Task: estimate the r2SCAN+rVV10 result for RbAuBi2 [Cmcm].
Answer: calculated energy gap 0.0 eV

Task: estimate the HSE06 hybrid DFT result for Cs24Cr7MoO28 [P1].
Answer: calculated energy gap 1.9 eV

Q: What does HSE06 hybrid DFT give for CrPSe3 [C2/m]?
A: The calculated energy gap is 0.5 eV.

Q: What does HSE06 hybrid DFT give for KBaBiWO6 [F-43m]?
A: The calculated energy gap is 3.0 eV.